Calculated properties

Task: estimate the PET-OMAD-S (machine-learned potential) result for RbSnSb (#156).
Answer: mean atomic volume 37.4 Å³ per atom

Task: estimate the PET-OMat-S (machine-learned potential) result for NbNi₂Cu (#123) (on the lattice of NbIr2Cu) (remark: without LO-TO splitting).
Answer: highest optical phonon frequency at Γ 153 cm⁻¹